Simulation summary

According to r²SCAN, V8O16H10S (P-1) has a calculated band gap of 0.33 eV.

At the r²SCAN level, Y2Ca3GeS4 (Cm) shows a calculated band gap of 0.40 eV.